Computed values

Task: estimate the GGA-PBEsol result for an orthorhombic LaTaN2O(1 1 0) slab [Fmmm, no. 69] (11.2 Å film).
Answer: VBM depth below vacuum 4.80 eV

Task: estimate the MACE-MPA-0 (machine-learned potential) result for the (010) surface of Ru2PAs [Pmc21] (19.5 Å film).
Answer: surface energy γ 1.76 J m-2

Q: What does PBE+D3(BJ) give for a neutral Se vacancy (site 4 of 7) in trigonal InGa7Se7S [P3m1, no. 156] (48-atom cell)?
A: The average outward displacement of the defect's nearest neighbors is -0.367 Å and the maximum host-atom displacement Δr_max is 0.369 Å.

Task: estimate the revPBE result for a t-hafnium(IV) oxide(1 0 0) slab (3.6 Å film).
Answer: VBM depth below vacuum 5.96 eV

Q: What does GGA-PBEsol give for a Cu substitutional on Ge (site 4 of 4) in monoclinic Ge2STe [Cm, no. 8] (1 in 16)?
A: The substitutional energy is 0.49 eV.

Task: estimate the GGA-PBEsol result for a C40 HfSn2(0001) slab (10.3 Å film) (remark: doubtful: it includes the strain energy of another functional's geometry).
Answer: surface energy γ 1.39 J m-2

Q: What does GGA-PBE give for the (11-20) surface of PtAs2 [P-3m1] (3.6 Å film)?
A: The workfunction is 4.92 eV.

Task: estimate the GGA-PBEsol result for a tetragonal RhCo4(1 1 0) slab [I4/m, no. 87] (4.0 Å film).
Answer: workfunction 4.31 eV